Computed values

Calculations on an O atom (of a hydroxyl; neighbours Ga at 1.86 Å (which has 4 O), Ga at 1.91 Å (4 O); H at 1.046 Å; 1.05 Å from the defect) at an O vacancy holding two H (charge +2; as one H on metal and a hydroxyl; the missing O was bonded to 1 In, 1 Ga and 1 Zn; nearest metals Zn at 1.9 Å, Ga at 2.0 Å, In at 2.5 Å, Ga at 2.7 Å and Ga at 3.1 Å) in non-crystalline InGaZnO4 with HSE06 ΔSCF on r2SCAN geometries (remark: a learned potential made the glass; without the cell's charged background, about 0.2 eV higher per unit of positive charge) yield an O 1s core-level binding energy shift relative to the O average in the defect-free film of 1.92 eV.